Relaxed structures from a DFT study of O on As's site at the Al core of the 90° Shockley partial in AlAs (F-43m)

They can include metastable forms and reference structures, such as a clean host or a free molecule. Learned potentials proposed many of the starting structures, and made any amorphous part.

The defect in the dipole's cell (Al288As287O, charge +1), relaxed in r2SCAN:
576
Lattice="19.6482 -19.728 0.0167 22.0094 19.728 -0.0284 0 0 16.0645" pbc="T T T"
Al 22.737 -15.997 0.019
As 15.683 -13.555 0.011
As 22.632 -13.541 0.009
Al 18.01 -12.729 0.011
Al 24.915 -12.67 0.008
As 10.995 -10.275 0.028
As 17.981 -10.266 0.008
Al 20.304 -9.443 0.006
As 20.344 -6.981 0.005
As 27.235 -6.995 0.001
Al 8.637 -6.221 0.049
Al 22.664 -6.154 0.002
Al 29.546 -6.215 0.021
As 22.796 -3.69 -0.001
As 29.613 -3.746 0.017
Al 18.214 -2.866 -0.001
Al 3.858 -2.829 0.043
As 35.482 2.831 0.01
As 21.185 2.877 -0.008
Al 16.653 3.738 -0.004
Al 23.516 3.714 -0.009
Al 37.807 3.711 -0.014
As 30.653 6.113 0.04
As 16.739 6.184 0.003
As 23.63 6.173 -0.003
Al 19.038 6.996 -0.002
Al 25.96 6.984 0.004
Al 32.992 6.963 0.006
As 12.155 9.416 -0.012
As 19.069 9.452 0.005
As 25.998 9.45 0.002
Al 14.458 10.211 0.027
Al 21.37 10.288 -0.003
Al 28.325 10.261 0.014
As 28.304 12.732 0.005
As 21.341 12.753 -0.008
Al 16.728 13.48 -0.003
Al 23.649 13.584 -0.004
Al 18.9 16.832 -0.022
As 8.576 -3.757 0.11
Al 30.636 3.63 0.1
As 14.437 12.66 0.073
Al 31.931 -3.021 0.23
Al 13.886 0.578 0.213
As 32.489 -0.612 0.745
Al 11.525 0.569 1.34
As 34.793 -0.62 1.749
As 12.257 -3.576 1.862
As 28.855 -0.473 1.942
Al 24.366 0.43 1.933
As 10.94 2.917 1.912
As 22.058 19.319 1.948
As 16.988 -16.843 2.011
Al 19.299 -16.011 2.017
As 19.177 -13.554 2.015
As 26.06 -13.524 1.985
Al 14.482 -12.761 2.021
Al 21.485 -12.725 2.017
As 14.479 -10.278 2.016
As 21.453 -10.267 2.012
As 28.338 -10.277 1.994
Al 30.654 -9.528 2.007
Al 9.836 -9.428 2.047
Al 16.817 -9.444 2.017
Al 23.759 -9.436 2.015
As 30.648 -7.092 2.014
As 16.859 -6.975 2.021
As 23.792 -6.981 2.01
Al 19.198 -6.155 2.014
Al 26.103 -6.181 2.006
Al 12.203 -6.064 1.955
As 5.032 -3.684 2.046
As 19.332 -3.692 2.018
As 26.202 -3.718 2
Al 35.161 -3.052 2.017
Al 21.672 -2.856 2.003
Al 28.509 -2.933 2.016
Al 14.7 -2.81 1.984
As 15.216 -0.405 2.04
As 22.013 -0.405 1.984
As 7 -0.316 2.009
Al 17.507 0.412 2.022
Al 39.365 0.436 1.954
As 4.206 2.87 2.007
As 17.749 2.869 2.003
As 24.689 2.88 1.99
Al 34.203 3.583 2.021
Al 20.055 3.704 2.004
Al 27.057 3.679 2.002
Al 6.463 3.756 1.957
Al 13.211 3.782 1.966
As 27.138 6.149 2.009
As 34.153 6.08 2.006
As 13.285 6.218 2.001
As 20.169 6.163 2.006
Al 8.71 7.01 1.954
Al 15.595 6.979 2.012
Al 22.479 6.997 2.006
As 15.613 9.425 2.03
As 29.516 9.442 2.025
As 22.52 9.461 2.007
Al 17.909 10.25 2.014
Al 24.836 10.284 2.01
As 17.878 12.707 2.015
As 24.813 12.751 2.005
Al 20.167 13.552 2.002
Al 27.133 13.579 2.018
As 20.062 16.014 1.985
Al 22.35 16.86 1.981
As 9.863 -6.938 2.056
Al 32.94 -6.312 2.122
Al 7.325 -2.766 2.075
Al 4.634 0.426 2.073
Al 29.485 6.954 2.052
As 31.769 2.782 2.155
As 32.901 -3.874 2.266
Al 31.086 0.41 2.477
As 11.77 -0.387 3.668
Al 11.195 -2.755 3.93
As 38.15 -0.42 3.908
Al 27.703 0.415 3.898
Al 35.762 0.416 3.883
Al 9.846 3.78 3.943
As 20.438 -16.85 4.028
Al 22.735 -16.015 4.034
As 15.682 -13.566 4.022
As 22.627 -13.561 4.023
Al 18.008 -12.737 4.022
Al 24.928 -12.743 4.014
As 10.999 -10.286 4.046
As 17.983 -10.274 4.02
As 24.887 -10.29 4.014
Al 27.19 -9.494 4.006
Al 13.321 -9.402 4.017
Al 20.304 -9.448 4.019
As 27.19 -7.054 4.013
As 20.346 -6.987 4.017
As 13.342 -6.909 3.998
Al 29.506 -6.342 4.022
Al 22.662 -6.155 4.015
Al 15.702 -6.119 4.026
Al 8.679 -6.003 4.039
As 29.5 -3.921 4.007
As 36.298 -3.773 4.047
As 15.799 -3.651 4.033
As 22.789 -3.696 4.01
As 8.705 -3.477 4.036
Al 3.79 -2.875 4.041
Al 25.108 -2.876 4.005
Al 18.184 -2.849 4.021
As 3.445 -0.426 4.029
As 25.399 -0.419 3.976
Al 1.13 0.427 4.002
Al 14.066 0.398 4.034
Al 20.9 0.424 4.021
As 28.212 2.84 4.032
As 14.306 2.866 3.963
As 21.197 2.877 4.008
As 35.46 2.856 4.008
As 7.542 3.012 3.986
Al 16.608 3.686 4.005
Al 23.529 3.71 4.001
Al 37.802 3.7 3.985
As 16.714 6.144 4.018
As 9.851 6.225 3.955
As 23.643 6.174 4.009
Al 12.15 7.009 4.005
Al 19.018 6.969 4.014
Al 25.973 6.997 4.014
Al 32.994 6.952 4.024
As 12.15 9.447 4.014
As 19.052 9.427 4.018
As 26.022 9.471 4.013
Al 14.465 10.202 4.045
Al 21.353 10.266 4.015
Al 28.354 10.312 4.024
As 21.318 12.727 4.011
As 28.364 12.801 4.015
Al 16.729 13.496 4.031
Al 23.622 13.555 4.01
As 23.501 16.013 3.997
Al 18.896 16.852 3.985
As 18.551 -0.406 4.069
As 30.649 6.106 4.084
As 14.455 12.64 4.089
Al 8.03 0.615 4.2
Al 30.623 3.623 4.152
Al 31.711 -3.048 4.269
As 31.197 -0.627 4.803
Al 10.331 0.601 5.363
As 28.883 -0.619 5.778
As 34.833 -0.481 5.929
Al 39.312 0.422 5.941
As 10.957 2.93 5.93
As 16.958 -16.853 6.027
Al 19.275 -16.02 6.032
As 19.166 -13.562 6.033
As 26.061 -13.531 6.036
Al 14.518 -12.723 6.032
Al 21.478 -12.737 6.031
As 14.496 -10.252 6.02
As 21.445 -10.279 6.028
As 28.34 -10.276 6.015
Al 23.754 -9.456 6.02
Al 30.65 -9.506 6.041
Al 9.828 -9.403 6.044
Al 16.83 -9.437 6.026
As 16.872 -6.974 6.019
As 23.778 -7.001 6.023
As 9.84 -6.904 6.041
Al 19.206 -6.154 6.023
Al 26.089 -6.214 6.023
Al 12.19 -6.057 6.023
As 26.164 -3.76 6.021
As 5.014 -3.704 6.029
As 19.339 -3.696 6.018
As 12.243 -3.57 6.023
Al 28.474 -3.041 6.005
Al 21.677 -2.858 6.019
Al 35.141 -2.947 6.039
Al 7.318 -2.794 6.037
As 22.021 -0.41 6.025
Al 24.344 0.442 6.002
As 4.206 2.873 6.027
As 17.731 2.865 6.017
As 24.672 2.89 6.017
Al 6.477 3.746 6.032
Al 13.247 3.723 5.979
Al 20.049 3.693 6.013
Al 27.027 3.703 6.018
As 13.282 6.175 6
As 20.166 6.156 6.02
As 27.13 6.167 6.028
As 34.203 6.154 6.028
Al 8.712 7.006 5.976
Al 15.586 6.967 6.028
Al 22.478 6.987 6.017
As 22.517 9.45 6.021
As 29.512 9.46 6.038
Al 17.907 10.234 6.027
Al 24.834 10.273 6.02
As 17.881 12.685 6.028
As 24.803 12.736 6.014
Al 20.161 13.55 6.017
Al 27.12 13.568 6.014
As 20.044 16.014 6
Al 22.329 16.856 6.002
As 22.014 19.315 5.978
As 30.648 -7.066 6.051
Al 32.95 -6.302 6.109
Al 14.66 -2.79 6.06
As 6.763 -0.391 6.106
Al 4.484 0.416 6.07
Al 17.359 0.419 6.069
Al 34.283 3.691 6.053
Al 29.474 6.979 6.066
As 15.608 9.414 6.051
As 32.922 -3.86 6.196
As 14.97 -0.345 6.181
As 31.949 2.83 6.174
Al 32.612 0.452 6.487
As 10.188 -0.405 7.674
Al 10.836 -2.775 7.937
Al 27.941 0.421 7.913
Al 35.986 0.396 7.897
Al 9.867 3.77 7.944
As 20.43 -16.853 8.041
Al 22.724 -16.016 8.042
As 15.684 -13.557 8.044
As 22.631 -13.556 8.039
Al 18.01 -12.731 8.044
Al 24.922 -12.7 8.028
As 17.981 -10.267 8.039
As 24.9 -10.25 8.03
Al 27.212 -9.457 8.023
Al 13.329 -9.427 8.032
Al 20.303 -9.443 8.035
As 13.371 -6.952 8.007
As 20.343 -6.981 8.035
As 27.235 -7.002 8.032
Al 22.663 -6.152 8.03
Al 8.607 -6.12 8.049
Al 15.722 -6.145 8.03
As 36.293 -3.797 8.029
As 15.851 -3.688 8.022
As 22.795 -3.689 8.028
As 29.615 -3.75 8.049
Al 3.812 -2.863 8.036
Al 18.211 -2.865 8.031
Al 25.119 -2.861 8.021
As 18.554 -0.42 8.033
As 25.556 -0.414 7.95
As 38.297 -0.431 7.993
Al 20.88 0.427 8.017
As 35.482 2.828 8.045
As 7.611 2.877 8.025
As 21.185 2.877 8.027
As 28.242 2.861 8.004
As 14.386 3.01 8.014
Al 23.516 3.714 8.025
Al 37.806 3.708 8.023
Al 16.673 3.754 8.028
As 9.847 6.212 7.978
As 16.747 6.196 8.037
As 23.631 6.173 8.031
Al 12.155 6.982 8.007
Al 19.044 7 8.031
Al 25.961 6.986 8.037
Al 32.992 6.966 8.035
As 12.156 9.421 8.02
As 19.066 9.452 8.038
As 26 9.451 8.034
Al 21.366 10.281 8.029
Al 28.327 10.273 8.045
As 21.327 12.741 8.026
As 28.303 12.74 8.028
Al 16.728 13.481 8.031
Al 23.633 13.566 8.021
As 23.516 16.025 8.011
Al 18.9 16.831 8.017
As 10.994 -10.271 8.05
Al 29.545 -6.219 8.053
As 8.515 -3.659 8.06
As 3.446 -0.419 8.112
Al 1.111 0.422 8.051
Al 7.916 0.41 8.137
Al 30.637 3.631 8.131
As 30.653 6.114 8.072
Al 14.459 10.214 8.06
As 14.437 12.662 8.107
Al 31.933 -3.023 8.263
Al 13.95 0.614 8.28
As 32.491 -0.613 8.776
Al 11.614 0.622 9.373
As 34.793 -0.62 9.785
As 12.266 -3.572 9.885
As 10.952 2.945 9.946
As 19.177 -13.554 10.049
As 26.06 -13.524 10.024
Al 21.485 -12.725 10.043
As 14.479 -10.278 10.046
As 21.453 -10.268 10.04
As 28.339 -10.279 10.028
Al 30.654 -9.528 10.041
Al 16.817 -9.445 10.048
Al 23.758 -9.434 10.034
As 30.649 -7.093 10.047
As 16.86 -6.976 10.05
As 23.792 -6.98 10.036
As 9.86 -6.926 10.034
Al 19.198 -6.155 10.044
Al 26.104 -6.181 10.035
Al 12.207 -6.059 9.986
As 19.333 -3.693 10.048
As 26.202 -3.718 10.03
Al 21.673 -2.856 10.034
Al 28.509 -2.934 10.046
Al 14.71 -2.818 10.014
As 28.855 -0.473 9.972
As 22.014 -0.405 10.017
Al 24.368 0.431 9.965
Al 39.366 0.436 10.023
As 4.212 2.868 10.027
As 17.75 2.868 10.039
As 24.689 2.88 10.023
Al 20.056 3.704 10.04
Al 27.057 3.681 10.034
Al 6.469 3.756 10.004
Al 13.22 3.802 9.998
As 34.153 6.08 10.035
As 13.29 6.234 10.034
As 20.171 6.163 10.041
As 27.139 6.151 10.042
Al 8.71 7.008 9.988
Al 15.6 6.988 10.045
Al 22.481 6.998 10.04
As 22.521 9.462 10.04
Al 17.911 10.254 10.048
Al 24.837 10.286 10.04
As 24.814 12.752 10.034
Al 20.169 13.554 10.037
Al 27.132 13.583 10.032
As 20.063 16.015 10.027
Al 22.351 16.862 10.025
As 16.988 -16.843 10.051
Al 19.299 -16.011 10.054
Al 14.482 -12.761 10.052
Al 9.835 -9.42 10.062
As 5.03 -3.681 10.051
Al 35.161 -3.053 10.053
Al 7.326 -2.774 10.083
As 15.218 -0.416 10.114
Al 4.65 0.425 10.088
Al 17.507 0.41 10.074
Al 34.203 3.583 10.054
Al 29.486 6.956 10.083
As 15.616 9.432 10.063
As 29.517 9.445 10.054
As 17.88 12.71 10.05
As 22.058 19.32 10.06
Al 32.94 -6.313 10.156
As 31.769 2.782 10.187
As 32.901 -3.875 10.3
As 7.018 -0.331 10.348
Al 31.086 0.41 10.507
As 11.652 -0.342 11.718
Al 27.704 0.415 11.928
Al 35.754 0.418 11.921
Al 24.92 -12.708 12.031
As 24.884 -10.264 12.04
Al 27.193 -9.487 12.037
Al 13.322 -9.405 12.047
Al 20.305 -9.448 12.049
As 20.347 -6.988 12.047
As 27.191 -7.048 12.045
As 13.344 -6.913 12.026
Al 22.663 -6.156 12.044
Al 8.707 -6.084 12.047
As 29.499 -3.919 12.039
As 22.79 -3.697 12.04
As 8.766 -3.543 12.003
Al 25.109 -2.876 12.035
Al 3.84 -2.827 12.04
Al 11.249 -2.745 11.959
As 25.401 -0.419 12.007
As 38.138 -0.421 11.957
As 14.299 2.866 11.994
As 21.199 2.878 12.043
As 35.46 2.859 12.042
Al 16.604 3.685 12.037
Al 23.53 3.711 12.035
Al 37.803 3.704 12.021
Al 9.837 3.762 11.981
As 9.843 6.21 11.991
As 23.644 6.177 12.043
Al 12.144 7.003 12.038
Al 19.019 6.973 12.047
Al 25.974 6.998 12.047
As 12.148 9.442 12.048
As 26.022 9.474 12.045
Al 21.361 10.277 12.047
As 21.335 12.742 12.045
As 28.366 12.801 12.039
Al 23.641 13.578 12.036
As 23.547 16.043 12.035
Al 18.897 16.853 12.023
As 20.458 -16.843 12.063
Al 22.75 -16.002 12.055
As 15.681 -13.563 12.055
As 22.631 -13.55 12.052
Al 18.008 -12.735 12.054
As 10.998 -10.285 12.065
As 17.983 -10.273 12.051
Al 29.507 -6.339 12.054
Al 15.707 -6.124 12.057
As 36.299 -3.774 12.083
As 15.807 -3.659 12.064
Al 18.19 -2.852 12.053
As 18.563 -0.409 12.11
Al 1.22 0.443 12.079
Al 14 0.404 12.072
Al 20.908 0.424 12.057
As 28.213 2.84 12.064
As 7.521 2.998 12.051
As 16.714 6.145 12.051
As 30.649 6.106 12.114
Al 32.994 6.952 12.051
As 19.059 9.433 12.051
Al 14.464 10.2 12.078
Al 28.354 10.305 12.057
As 14.455 12.638 12.123
Al 16.729 13.495 12.066
As 3.601 -0.369 12.153
Al 30.623 3.623 12.183
Al 31.71 -3.046 12.301
Al 7.749 0.61 12.668
As 31.194 -0.626 12.835
Al 10.224 0.572 13.484
As 28.881 -0.618 13.81
As 28.347 -10.259 14.047
Al 28.473 -3.039 14.036
As 34.82 -0.481 13.96
Al 24.35 0.441 14.035
Al 39.325 0.43 13.97
As 10.94 2.897 13.967
As 17.727 2.865 14.05
As 24.674 2.889 14.05
Al 13.233 3.707 14.011
Al 20.047 3.697 14.046
Al 27.028 3.702 14.05
As 13.273 6.162 14.033
Al 8.727 7.028 14.009
Al 22.482 6.997 14.05
As 24.828 12.77 14.047
Al 20.17 13.557 14.049
Al 27.155 13.581 14.049
As 20.064 16.022 14.032
Al 22.353 16.871 14.034
As 22.039 19.326 14.008
As 16.969 -16.846 14.058
Al 19.289 -16.014 14.063
As 19.168 -13.557 14.065
As 26.059 -13.438 14.063
Al 14.517 -12.722 14.064
Al 21.48 -12.731 14.062
As 14.495 -10.252 14.052
As 21.445 -10.274 14.06
Al 30.657 -9.497 14.074
Al 9.838 -9.43 14.076
Al 16.831 -9.438 14.059
Al 23.751 -9.446 14.052
As 30.65 -7.06 14.084
As 16.874 -6.976 14.053
As 23.777 -6.994 14.055
As 9.855 -6.935 14.074
Al 32.952 -6.299 14.142
Al 19.209 -6.156 14.056
Al 26.089 -6.21 14.055
Al 12.202 -6.07 14.055
As 26.163 -3.758 14.053
As 19.342 -3.699 14.051
As 5.077 -3.626 14.064
As 12.261 -3.576 14.053
Al 7.498 -3.344 14.059
Al 21.68 -2.861 14.052
Al 35.138 -2.946 14.071
Al 14.678 -2.795 14.091
As 22.03 -0.413 14.058
Al 17.353 0.42 14.096
Al 4.81 0.536 14.123
As 4.235 2.933 14.06
Al 34.281 3.694 14.085
Al 6.478 3.871 14.051
As 20.168 6.161 14.053
As 27.13 6.166 14.061
As 34.201 6.158 14.059
Al 15.579 6.96 14.06
Al 29.474 6.975 14.098
As 15.608 9.41 14.083
As 22.528 9.466 14.053
As 29.513 9.456 14.07
Al 17.908 10.234 14.059
Al 24.848 10.291 14.053
As 17.888 12.687 14.061
As 32.92 -3.859 14.229
As 14.955 -0.348 14.196
O 6.622 0.237 14.189
As 31.948 2.832 14.206
Al 32.604 0.454 14.52
As 10.022 -0.457 15.716
Al 7.673 0.442 15.764
Al 27.942 0.42 15.947
Al 35.978 0.399 15.92
As 13.373 -6.956 16.043
Al 10.863 -2.789 15.963
As 25.558 -0.415 15.985
As 38.286 -0.432 16.005
Al 1.19 0.439 16.036
Al 20.884 0.425 16.044
As 7.586 2.908 16.007
As 28.242 2.86 16.037
As 14.362 2.979 16.044
Al 9.861 3.757 15.975
As 9.843 6.202 16.012
Al 12.151 6.975 16.042
As 23.558 16.049 16.038
As 20.448 -16.844 16.069
As 24.897 -10.227 16.067
Al 13.33 -9.431 16.066
Al 27.213 -9.449 16.057
Al 15.725 -6.145 16.064
As 36.293 -3.798 16.057
As 15.853 -3.688 16.061
Al 25.119 -2.862 16.055
As 3.586 -0.374 16.059
As 18.559 -0.422 16.054
